Simulation summary

Task: estimate the r²SCAN with HSE06 band edges result for an erbium-for-zinc substitution in wurtzite zinc monoxide (remark: a further charge may be stable; this method missed its lab check).
Answer: highest stable charge 1 e and lowest stable charge 0.00 e

Task: estimate the ωB97X-D3(BJ) result for gaseous Si(NMe2)(OH)⁺ (doublet, cation of: (dimethylamido)(hydroxo)silicon).
Answer: Hirshfeld charge on the Si atom 0.74 e, Hirshfeld charge on the dimethylamido ligand 0.24 e, Hirshfeld charge on the hydroxo ligand 0.02 e, Hirshfeld spin population on the Si atom 0.77, Hirshfeld spin population on the dimethylamido ligand 0.11 and Hirshfeld spin population on the hydroxo ligand 0.12

Task: estimate the transition-state theory on r²SCAN+rVV10 (no better than guessing on published processes) result for the initial uptake of HfCl4 after the inhibitor aniline (100 Pa; a layer with a one-molecule gap in each cell wherever it stays) on bare NiSi(010), in the setting Pnma, whose b is the shortest axis versus amorphous SiO2 with 4.1 OH per nm² (precursor at 10 Pa) (remark: this method missed its lab check on sticking probabilities; first steps on ideal surfaces, not a film's selectivity; one patch of a glass that a learned potential made; the limits are for a further step that takes 1 s or no time; the slab has a lower form; this approach missed its lab check on selectivity; uptake on NiSi(010) may be too low).
Answer: lower limit of log10 of the uptake rate on NiSi(010) over that on SiO2 (150 °C) -4.0, lower limit of log10 of the uptake rate on NiSi(010) over that on SiO2 (250 °C) -6.5, lower limit of log10 of the uptake rate on NiSi(010) over that on SiO2 (350 °C) -8.1, upper limit of log10 of the uptake rate on NiSi(010) over that on SiO2 (150 °C) 0.0, upper limit of log10 of the uptake rate on NiSi(010) over that on SiO2 (250 °C) 0.0 and upper limit of log10 of the uptake rate on NiSi(010) over that on SiO2 (350 °C) 0.0

Q: What does DFT-r2SCAN give for a platinum interstitial in low quartz (silicon(IV) oxide) (in its lowest form at each charge) (remark: not checked against measurements)?
A: The relaxation volume (charge +2, Fermi level at the valence band top) is 13.0 Å³, the relaxation volume (charge +2, Fermi level at the conduction band bottom) is 42.8 Å³, the slope of the formation energy with tensile biaxial strain in the (001) plane (charge +2, Fermi level at the valence band top) is -71 meV/%, the slope of the formation energy with tensile strain under uniaxial stress along [100] (charge +2, Fermi level at the valence band top, minimum over orientations) is -65 meV/% and the slope of the formation energy with tensile strain under uniaxial stress along [100] (charge +2, Fermi level at the valence band top, maximum over orientations) is -8 meV/%.

Task: estimate the ωB97M-V//ωB97X-D3(BJ) result for the gas-phase dissociation InCl3(NHMe2)⁺ (in loosely held pieces) → InCl3⁺ + HNMe2 (remark: not checked against measurements).
Answer: dissociation energy at 0 K 3.31 eV

Task: estimate the r²SCAN on HSE06 geometries result for a vacant hafnium site in hafnium(IV) silicate in I4_1/amd (charge +2, spin 1, about C2 symmetry, nucleus: O with 1 Si at 1.63 Å and 2 Hf at 2.12 to 2.33 Å, 2.65 Å from the atom with the most spin, mean of 2 alike) (remark: the state is in doubt).
Answer: quadrupole coupling eQVzz/h of ¹⁷O 2.69 MHz and net spin on the atom (in its Voronoi cell) 0.058 electrons

Q: What does DFT-PBEsol give for wurtzite GaN in which Be replaces 6.25% of the cations and 2.08% of the N sites are left vacant for charge compensation (stress-free, one quasi-random Ga45Be3N47 cell, uniform polarization reversal through the layered hexagonal structure) (remark: not checked against measurements)?
A: The switching barrier is 425.7 meV per formula unit, the energy of the reversed state relative to the start, with the dopants left in place is 17.6 meV per formula unit and the spontaneous polarization (half the charge switched along c) is 132.8 μC/cm².

Task: estimate the scalar-relativistic r²SCAN result for an isolated K⁰–W⁰ atom pair (lowest electronic state found, the interaction energy over the bare nuclei's repulsion) (remark: not checked against measurements; lacks spin-orbit coupling, which matters here).
Answer: screening function (2.8 Å apart) -9.38e-05